Computed values

With optB86b-vdW+U, we obtain for Na substituting for Mg in Mg2VO4 (magnesium vanadium oxide) (#227) (site fraction 1/8) a density of states within about 0.4 eV of the Fermi level of 0.186 states/eV per atom, a spin polarisation near the Fermi level of 100 %, a net spin moment of the cell of 3 μB and a largest spin moment on one atom of 0.955 μB.
With HSE06, we obtain for the ordered Hf0.25Zr0.5Ti0.25N (110) surface (#99) (thickness t = 6.7 Å) (remark: doubtful: it includes the strain energy of another functional's geometry) a surface energy of 1.44 J/m².
With PET-MAD-S 1.6 (machine-learned potential), we obtain for the ordered Ta0.2Nb0.8 (001) surface (#87) (thickness t = 8.2 Å) a surface energy of 2.55 J/m².
With PET-OMat-S (machine-learned potential), we obtain for Cs2GeBrCl4I (#107) a shear modulus (Hill average) of 4.23 GPa, a Young's modulus (Hill average) of 10.78 GPa, an elastic constant C11 of 17.44 GPa, an elastic constant C12 of 4.47 GPa, an elastic constant C13 of 5.26 GPa and an elastic constant C33 of 9.64 GPa.
Calculations on a (001)-oriented surface of V2Mo2C3 (vanadium molybdenum carbide) (#12) (thickness t = 15.2 Å) with PBEsol yield a work function of 3.72 eV.
Calculations on CeSeH (P63/mmc) with r2SCAN yield a largest spin moment on one atom of 0.962 μB.
Calculations on a (101)-oriented slab of Pd-Ag-Cu compound Pd2AgCu3 (t_film ≈ 8 Å, surface ∥ parent {310}_cubic, outermost Cu → Li) with LDA yield a work function of 3.77 eV.
With HSE06, we obtain for ordered Cs1.5Rb0.5CuAs (#6) a theoretical widest gap near the Fermi level of 1.607 eV and a theoretical gap between filled and empty levels of 1.607 eV.